Computed values

- monoclinic zirconia in P2₁/c, vacancy on the O sublattice complexed with an Y-for-Zr substitution, charge -1, on the O site with 3 Zr at 2.05 to 2.16 Å, atom: Zr with 6 O at 2.05 to 2.31 Å, 2.0 Å from the defect: HSE06 ΔSCF on r²SCAN geometries (remark: such values missed their lab check, which had only other elements) core-level Zr 3d binding-energy shift (relative to the perfect crystal) -1.48 eV
- interface model of orthorhombic Hf₀.₅Zr₀.₅O₂(100) on a-SiO₂, Zr atom (bonded to 6 O at 2.09 to 2.44 Å and 1 Cl at 2.45 Å; bonded to the added Cl; 1.8 Å into the orthorhombic Hf0.5Zr0.5O2 from the interface) at an O vacancy with added Cl (charge -1; 0.6 Å into the orthorhombic Hf0.5Zr0.5O2 from the interface) in a stack: r²SCAN ΔSCF on HSE06 geometries (remark: atoms' shifts narrowly missed their lab check; one small model of the interface; the alloy is an ordered stand-in) core-level Zr 3d binding-energy shift (relative to the same atom without the defect) -2.02 eV